DFT results

wz-AlN with a cation-site Y concentration of 16.7% (relaxed lattice parameters and positions (zero stress), one Al$_{40}$Y$_8$N$_{48}$ SQS, no configurational averaging) was studied in DFT-LDA, where its c-axis longitudinal speed of sound under open-circuit conditions equals 9.09 km/s.
wz-GaN with a cation-site Lu concentration of 33.3% (relaxed lattice parameters and positions (zero stress), one Ga$_{32}$Lu$_{16}$N$_{48}$ SQS, no configurational averaging) was studied in r2SCAN meta-GGA (remark: not checked against measurements), where its c-axis longitudinal speed of sound under open-circuit conditions equals 5.72 km/s.
Within GGA-PBEsol, Si-doped wurtzite Al$_{0.75}$Sc$_{0.25}$N with Si on 6.25% of cation sites and charge-compensating vacancies on 2.08% of cation sites ((0001) film, +3% biaxial strain, one Al$_{32}$Sc$_{12}$Si$_3$N$_{48}$ SQS) (remark: not checked against measurements) is found to have a c-axis longitudinal speed of sound under open-circuit conditions of 8.21 km/s.
wurtzite-structure AlN containing 16.7 at.% zinc and 16.7 at.% hafnium relative to total cations ((0001) film, -1% biaxial strain, one Al$_{32}$Zn$_8$Hf$_8$N$_{48}$ SQS) was studied in DFT-LDA (remark: not checked against measurements), where its c-axis longitudinal speed of sound under open-circuit conditions equals 7.58 km/s.
wurtzite AlN with Be on 8.33% of the cation sites and Hf on 8.33% of the cation sites (stress-free, one quasi-random Al40Be4Hf4N48 cell) was studied in GGA-PBEsol, where its c-axis longitudinal speed of sound under open-circuit conditions equals 8.87 km/s.
Within r2SCAN+rVV10, Hf-doped wurtzite AlN with Hf on 6.25% of cation sites and charge-compensating vacancies on 2.08% of cation sites ((0001) film, +2% biaxial strain, one Al$_{44}$Hf$_3$N$_{48}$ SQS) (remark: not checked against measurements) is found to have a c-axis longitudinal speed of sound under open-circuit conditions of 9.17 km/s.
wurtzite-structure AlN containing 16.7 at.% magnesium and 16.7 at.% tin relative to total cations (relaxed lattice parameters and positions (zero stress), one Al$_{32}$Mg$_8$Sn$_8$N$_{48}$ SQS, no configurational averaging) was studied in GGA-PBEsol, where its c-axis longitudinal speed of sound under open-circuit conditions equals 8.82 km/s.
wz-BeO with a cation-site Zn concentration of 8.33% (relaxed lattice parameters and positions (zero stress), one Be$_{44}$Zn$_4$O$_{48}$ SQS, no configurational averaging) was studied in r2SCAN meta-GGA (remark: not checked against measurements), where its c-axis longitudinal speed of sound under open-circuit conditions equals 11.48 km/s.
wurtzite Al$_{0.75}$Sc$_{0.25}$N in which Be replaces 8.33% of the cations and O replaces 8.33% of the anions (relaxed lattice parameters and positions (zero stress), one Al$_{32}$Sc$_{12}$Be$_4$N$_{44}$O$_4$ SQS, no configurational averaging) was studied in GGA-PBEsol, where its c-axis longitudinal speed of sound under open-circuit conditions equals 8.90 km/s.
wurtzite-structure GaN containing 8.33 at.% magnesium and 8.33 at.% silicon relative to total cations ((0001) film, 0% biaxial strain, one Ga$_{40}$Mg$_4$Si$_4$N$_{48}$ SQS) was studied in r2SCAN+rVV10 (remark: not checked against measurements), where its c-axis longitudinal speed of sound under open-circuit conditions equals 8.28 km/s.
wurtzite-structure GaN containing 16.7 at.% zinc and 16.7 at.% titanium relative to total cations ((0001) film, 0% biaxial strain, one Ga$_{32}$Zn$_8$Ti$_8$N$_{48}$ SQS) was studied in DFT-LDA (remark: not checked against measurements), where its c-axis longitudinal speed of sound under open-circuit conditions equals 7.54 km/s.
Within GGA-PBEsol, wz-ZnO with a cation-site Mg concentration of 66.7% ((0001) film, -1% biaxial strain, one Mg$_{32}$Zn$_{16}$O$_{48}$ SQS) (remark: not checked against measurements) is found to have a c-axis longitudinal speed of sound under open-circuit conditions of 7.43 km/s.
Within r2SCAN+rVV10, wurtzite GaN with B on 16.7% of the cation sites ((0001) film at -3% biaxial strain, one quasi-random Ga40B8N48 cell) (remark: not checked against measurements) is found to have a c-axis longitudinal speed of sound under open-circuit conditions of 8.64 km/s.
Within DFT-LDA, wurtzite GaN with Mg on 33.3% of the cation sites and Ta on 16.7% of the cation sites (stress-free, one quasi-random Ga24Mg16Ta8N48 cell) (remark: not checked against measurements) is found to have a c-axis longitudinal speed of sound under open-circuit conditions of 6.10 km/s.
wurtzite-structure AlN containing 8.33 at.% magnesium and 8.33 at.% zirconium relative to total cations ((0001) film, 0% biaxial strain, one Al$_{40}$Mg$_4$Zr$_4$N$_{48}$ SQS) was studied in GGA-PBEsol (remark: not checked against measurements), where its c-axis longitudinal speed of sound under open-circuit conditions equals 9.51 km/s.
wz-ZnO with a cation-site Mg concentration of 50% ((0001) film, -2% biaxial strain, one Zn$_{24}$Mg$_{24}$O$_{48}$ SQS) was studied in r2SCAN meta-GGA (remark: not checked against measurements), where its c-axis longitudinal speed of sound under open-circuit conditions equals 7.58 km/s.
Within GGA-PBEsol, wz-Al$_{0.67}$Sc$_{0.33}$N with a cation-site B concentration of 16.7% ((0001) film, -1% biaxial strain, one Al$_{24}$Sc$_{16}$B$_8$N$_{48}$ SQS) (remark: not checked against measurements) is found to have a c-axis longitudinal speed of sound under open-circuit conditions of 8.38 km/s.
Within GGA-PBEsol, wz-GaN with a cation-site Sc concentration of 25% (relaxed lattice parameters and positions (zero stress), one Ga$_{36}$Sc$_{12}$N$_{48}$ SQS, no configurational averaging) (remark: not checked against measurements) is found to have a c-axis longitudinal speed of sound under open-circuit conditions of 7.16 km/s.
wurtzite-structure AlN containing 16.7 at.% magnesium and 16.7 at.% titanium relative to total cations (relaxed lattice parameters and positions (zero stress), one Al$_{32}$Mg$_8$Ti$_8$N$_{48}$ SQS, no configurational averaging) was studied in r2SCAN meta-GGA, where its c-axis longitudinal speed of sound under open-circuit conditions equals 9.40 km/s.
wz-Al$_{0.67}$Sc$_{0.33}$N with a cation-site La concentration of 16.7% ((0001) film, +3% biaxial strain, one Al$_{24}$Sc$_{16}$La$_8$N$_{48}$ SQS) was studied in r2SCAN meta-GGA (remark: not checked against measurements), where its c-axis longitudinal speed of sound under open-circuit conditions equals 7.18 km/s.
Within DFT-LDA, w-AlN with mutually compensating cation and nitrogen vacancies (4.17% and 4.17% of the respective sublattices) (σ = 0, Al$_{46}$N$_{46}$ supercell) is found to have a c-axis longitudinal speed of sound under open-circuit conditions of 10.09 km/s.
Within r2SCAN meta-GGA, wurtzite GaN with Y on 16.7% of the cation sites (stress-free, one quasi-random Ga40Y8N48 cell) (remark: not checked against measurements) is found to have a c-axis longitudinal speed of sound under open-circuit conditions of 7.12 km/s.
Within DFT-LDA, wurtzite-structure Al$_{0.75}$Sc$_{0.25}$N containing 8.33 at.% zinc and 8.33 at.% zirconium relative to total cations (relaxed lattice parameters and positions (zero stress), one Al$_{28}$Sc$_{12}$Zr$_4$Zn$_4$N$_{48}$ SQS, no configurational averaging) is found to have a c-axis longitudinal speed of sound under open-circuit conditions of 7.98 km/s.
Within GGA-PBEsol, wz-ZnO with a cation-site Be concentration of 33.3% (relaxed lattice parameters and positions (zero stress), one Zn$_{32}$Be$_{16}$O$_{48}$ SQS, no configurational averaging) (remark: not checked against measurements) is found to have a c-axis longitudinal speed of sound under open-circuit conditions of 7.11 km/s.